Calculated properties

Mg4TaN4 [P-1, triclinic] was studied in r²SCAN, where its ΔE_f equals -1.05 eV atom⁻¹. Within r²SCAN, GaNb3N6 [P1] (no spin) is found to have a ΔE_f of -0.89 eV atom⁻¹. Sc4As2S3 [C2/m, monoclinic] was studied in r2SCAN+rVV10, where its ΔE_f equals -1.93 eV atom⁻¹. Ba4Hf3Ta8O23 [P-3m1, trigonal] was studied in r²SCAN, where its ΔE_f equals -3.13 eV atom⁻¹. Within r²SCAN, HfMn4Si3 [Cmcm, orthorhombic] is found to have a ΔE_f of -0.47 eV atom⁻¹. Fe2MoO6 [P21/c] was studied in r2SCAN+U, where its ΔE_f equals -1.73 eV atom⁻¹. Y2NiRh4B4 [Fmmm, orthorhombic] was studied in r²SCAN, where its ΔE_f equals -0.72 eV atom⁻¹. K8SrCaW4ReO20(AsO4) [P1, triclinic] was studied in HSE06, where its ΔE_f equals -2.19 eV atom⁻¹. Within r2SCAN+rVV10, As2TeS2 [P-1] is found to have a ΔE_f of -0.08 eV atom⁻¹. Within r²SCAN, Y2Ge3N4 [Pma2, orthorhombic] is found to have a ΔE_f of -0.80 eV atom⁻¹. Within r²SCAN, PdTi2O6 [P21/c, monoclinic] (no spin) is found to have a ΔE_f of -2.35 eV atom⁻¹. Al3CrO6 [P-31c] was studied in r2SCAN+U, where its ΔE_f equals -3.09 eV atom⁻¹.